Calculated properties

formula & space group & functional & formation energy per atom [eV/atom] \\
\hline
Sr4Ta2O9 & P63/m & MACE-MPA-0 (machine-learned potential) & -3.2 \\